Computed values

| formula | symmetry | case | functional | remark | result |
|---|---|---|---|---|---|
| added ruthenium atom in borosilicate glass with B:Si = 4:15 | - | charge +2, Fermi level at mid-gap, mean over cells' lowest sites | DD-PBE0 on r2SCAN geometries | not checked against measurements; the glass is a bond-switching model | formation energy with μ_Ru set to the energy of an isolated Ru atom -0.35 eV |
| Zr | P6_3/mmc | Cu interstitial | r²SCAN | not checked against measurements | solution energy of Cu relative to bulk Cu 1.57 eV |
| Ru2Al3 | I4/mmm | F trapped at a vacancy of Al, the lowest of the inequivalent Al sites, F next to 4 Al and 1 Ru, including the vacancy's formation, F taken from HF with release of H2, removed Al referred to the pure element | PBEsol on rescaled r2SCAN geometries | not checked against measurements | energy of solution ΔE_sol (ZPE not included) 4.02 eV; E_sol incl. r2SCAN ZPE 3.95 eV |
| aluminum interstitial in amorphous TiSi | - | relaxed from the largest voids, mean over sites | PBEsol on r2SCAN geometries | not checked against measurements; a learned potential made the glass | solution energy referenced to bulk Al 0.59 eV |
| TaN | P-6m2 | Co dopant on a N site | PBEsol on r2SCAN geometries | not checked against measurements | dissolution energy of Co with bulk Co and N2 as reference states 8.03 eV |
| TiN | Fm-3m | B trapped at a vacancy of N, B next to 6 Ti, including the vacancy's formation, B taken from B2H6 with release of H2, removed N referred to the pure element | RPBE on rescaled r2SCAN geometries | not checked against measurements | energy of solution ΔE_sol (ZPE not included) 2.09 eV; E_sol incl. r2SCAN ZPE 1.79 eV |
| MoSi2 | I4/mmm | Sn dopant on a Si site, rich limits set by the pure elements or spontaneous vacancies, ignoring other compounds | r²SCAN | not checked against measurements; may not be converged with the cell's size | solution energy of Sn under Mo-rich conditions, relative to bulk Sn 1.31 eV; solution energy of Sn under Si-rich conditions, relative to bulk Sn 2.01 eV |
| RhSi | Pnma | V_Rh–B complex, B next to 3 Si and 2 Rh, including the vacancy's formation, B taken from B2H6 with release of H2, removed Rh referred to the pure element | r²SCAN | not checked against measurements | energy of solution ΔE_sol (ZPE not included) 3.92 eV; E_sol (with ZPE) 3.57 eV |
| MoN | Pnma | Cu dopant on a Mo site | optB86b-vdW on r2SCAN geometries | not checked against measurements; the perfect host can distort, which makes this less sure | heat of solution of copper (references: bulk Cu and bulk Mo) 2.06 eV |
| interstitial Ni in organosilicate glass (SiCOH) with a CH3/Si ratio of 2/3 | - | charge +2, Fermi level at mid-gap, mean over cells' lowest sites | PBEsol on r2SCAN geometries | not checked against measurements; the glass is a bond-switching model | solution energy referenced to bulk Ni 5.54 eV; formation energy with μ_Ni set to the energy of an isolated Ni atom 0.08 eV |
| TaSi2 | P6_222 | Mo interstitial | optB86b-vdW on r2SCAN geometries | not checked against measurements | solution energy of Mo relative to bulk Mo 4.80 eV |
| TaC | Fm-3m | Mo dopant on a Ta site | PBEsol on r2SCAN geometries | not checked against measurements | heat of solution of molybdenum (references: bulk Mo and bulk Ta) 1.52 eV |
| PtAl2 | Fm-3m | F interstitial, most stable site, F next to 2 Al and 1 Pt, F taken from HF with release of H2 | RPBE on rescaled r2SCAN geometries | not checked against measurements; a lower, broken-up form of the interstitial isn't counted | energy of solution ΔE_sol (ZPE not included) 1.37 eV; E_sol incl. r2SCAN ZPE 1.32 eV |
| Ti2N | P42/mnm | H trapped at a vacancy of Ti, H next to 3 Ti and 1 N, including the vacancy's formation, H taken from H2 gas, removed Ti referred to the pure element | r2SCAN+rVV10 on rescaled r2SCAN geometries | not checked against measurements | energy of solution ΔE_sol (ZPE not included) 3.08 eV; E_sol incl. r2SCAN ZPE 3.12 eV |
| amorphous phase of Al3O3N | - | one H2O molecule, at one cell's lowest site, centred 2.27 Å from the nearest atom of the undisturbed glass, closest contact H to O 1.58 Å | rev-vdW-DF2 on r2SCAN+rVV10 geometries | not checked against measurements; a learned potential made the glass; for the intact gas, which may also react with the glass | incorporation energy E_inc (free-gas reference, negative means bound) -0.52 eV |
| an extra Mo atom in amorphous GeO2 | - | charge +1, Fermi level at mid-gap, mean over cells' lowest sites | PBEsol on r2SCAN geometries | not checked against measurements; a learned potential made the glass | solution energy referenced to bulk Mo -0.73 eV; formation energy with μ_Mo set to the energy of an isolated Mo atom -7.85 eV |